Compound	Symmetry	Case	measured	Functional	Calculated smallest direct gap [eV]
SbVBr8	P2, no. 3	-	-	LDA	0.249
ordered Hf0.5Ti0.5O2	P-42_1m, no. 113	-2.4% equibiaxial strain in (110)	-	r2SCAN	2.877
GeO2	R32	-	GeO2 (rutile, P42/mnm): band gap 4.68 eV	HSEsol	4.989
ordered CuIn0.5Al0.5O2	P-3m1, no. 164	-	-	LDA	1.385